Calculated properties

crystal & theory & shortest center-to-vertex distance in the Lu coordination polyhedron [Å] & distance from lutetium to the furthest atom in its first coordination sphere [Å] \\
\hline
fergusonite LuNbO4 & PBEsol & 2.260 & 2.364 \\